Calculations on a complex of O-site F and Y-site Al in bixbyite yttrium sesquioxide (+1 charge state, on the yttrium site with 6 oxygen neighbors between 2.25 and 2.33 Å) with r2SCAN (remark: such values missed their lab check) yield an O 1s binding energy shift relative to defect-free bulk in the initial-state approximation (single atom 3.6 Å from the defect centre) of 0.29 eV, an O 1s binding energy shift relative to defect-free bulk in the initial-state approximation (single atom 4.1 Å from the defect centre) of 0.26 eV and an average change in oxygen 1s binding energy from its perfect-crystal value for 2 atoms 4.3 Å from the defect center (initial-state approximation) of 0.26 eV. With RPBE//rev-vdW-DF2, we obtain for N(CH₃)₂ elimination from Al(N(CH₃)₂)3* to Al(N(CH₃)₂)2* + N(CH₃)₂* on Al-terminated RuAl(100) with an F precoverage of 11.2 per nm² (surface cell area 1.61 nm²) (remark: the barrier may be too high, as the path starts above the reactants' lowest state; the layer rearranges into a higher form than its reference, and a lower one may exist; the search may have missed a lower arrangement of the layer; it binds differently on the clean surface) a change in apparent activation energy relative to the clean surface, both measured from the gas phase of 0.26 eV.